| crystal | symmetry | system | method | calculated band gap [eV] |
|---|---|---|---|---|
| Ba2PdCuAl6 | R-3m, no. 166 | - | r²SCAN | 0.00 |
| AlBN2 | R3m, no. 160 | +1.5% shear strain between [1-100] and [0001] | GW (G₀W₀@PBEsol) | 4.06 |